DFT results

Formula  Symmetry  System  Theory  Remark  Result
Mn10Ge3Si3  P-62m  neutral Ge-on-Si antisite, 32-atom cell, from the pure elements  r2SCAN  -  formation energy 0.45 eV
Pt2SSe2Te  Pm, No. 6  arsenic-on-tellurium substitution (AsTe) (site 2 of 2), 1 in 4  HSEsol  -  density of states within about 0.4 eV of the Fermi level 0.133 states/eV per atom
Ti4Ru5Ga(110) slab  P4/mmm, No. 123  4.3 Å film  PBEsol  -  surface energy 2.57 J/m²
InNiO3  R3c, No. 161  -  PET-OMat-S (machine-learned potential)  -  bulk modulus 130 GPa
CdHg4Se4Te  I-4m2  (100) surface, 6.6 Å film  r2SCAN  -  electron affinity 4.52 eV
MgCdHg2Te4  I-42m, No. 121  zinc-on-mercury substitution (ZnHg), 1 in 8  HSE06  doubtful: it includes the strain energy of another functional's geometry  substitution energy -0.62 eV
Hf3Zr2Ge3  P63/mcm, No. 193  tantalum-on-zirconium substitution (TaZr), 1 in 8  optB86b-vdW  -  density of states within about 0.4 eV of the Fermi level 0.520 states/eV per atom
Cu2InAlTe4  I-4, No. 82  -  PBEsol  -  elastic constant C13 44.45 GPa; elastic constant C33 72.80 GPa; elastic constant C44 31.11 GPa; Poisson's ratio (Hill average) 0.314; longitudinal speed of sound in a polycrystal 3.845 km/s; transverse speed of sound in a polycrystal 2.001 km/s